At the r²SCAN level, TiWMoC3 [R3m] shows a ΔH_f of -0.42 eV/atom.
According to r²SCAN, HgZn3Se4 [I-42m] has a ΔH_f of -0.69 eV/atom.